DFT results

Ag3SbS4 in Pmn21; HSE06; calculated Eg^dir 1.33 eV; calculated band gap including spin-orbit coupling 1.32 eV; crystallographic density Dx 4.83 g/cm³; decomposition energy ΔEd (compound minus competing phases) -10 meV per atom
Ta4NiAl in P4/nbm, (001) surface, no spin; r2SCAN; work function φ 4.6 eV
SrCaCdP2 in Cmc2_1; r2SCAN; net spin moment 0.0 μ_B/atom
Cs10BiAsS8Cl4 in Imm2; HSEsol; formation energy per atom -1.3 eV/atom
CaAu2P4 in Fddd; HSE06; calculated Eg 0.4 eV
kagome-staircase cobalt orthovanadate; r2SCAN; crystallographic density Dx 4.79 g/cm³; decomposition energy ΔEd (compound minus competing phases) 1 meV per atom; cohesive energy of the solid 5.51 eV/atom [measured: density = 4.7 g/cm³ (orthorhombic)]
HfGe in Pnma; r2SCAN; crystallographic density Dx 11.49 g/cm³; decomposition energy ΔEd (compound minus competing phases) 2 meV per atom; cohesive energy of the solid 5.81 eV/atom; density of states at the Fermi level 0.17 per eV per atom
Ga4Cr2O9 in P-3c1; r²SCAN+U; bulk modulus 235 GPa
YAlN2 in Pna21; HSE06 with spin-orbit coupling where it matters, at 300 K; electron density-of-states effective mass (HSE06) 1.27 mₑ
Ti5Co2Zn4 in I4/mmm; r2SCAN; calculated Eg 0.0 eV
Sr24Sb8(BSeO2)(BO3)7 in Amm2; r²SCANh; calculated Eg 3.0 eV
Cu2GaBS4 in I-4; r2SCAN; crystallographic density Dx 4.29 g/cm³; decomposition energy ΔEd (compound minus competing phases) 9 meV per atom; cohesive energy of the solid 4.15 eV/atom
(332) Nb4CoSi surface in P4/mcc, no spin; r2SCAN; work function φ 4.2 eV
(010) Cd3Te2Se surface in Imm2; r²SCAN+rVV10; valence band maximum below the vacuum level 5.6 eV
Pb2Cu(BO3)2 in P2_1/c; r2SCAN; crystallographic density Dx 7.09 g/cm³; decomposition energy ΔEd (compound minus competing phases) 5 meV per atom; cohesive energy of the solid 5.36 eV/atom [measured: density = 7.172 g/cm³ (X-ray density)]
(110) LaGeSe3 surface in P2_1/c; r2SCAN; surface energy 0.4 J/m²